Simulation summary

## beta-Si3N4 (space group P63/m), O on N's site, charge +1, on the N site with 3 Si at 1.73 Å, atom: N with 3 Si at 1.71 to 1.75 Å, 2.8 Å from the defect
DFT-r2SCAN results
Bader charge of N (ground state): -2.31 e
change in the Bader charge of N (from the perfect crystal): 0.00 e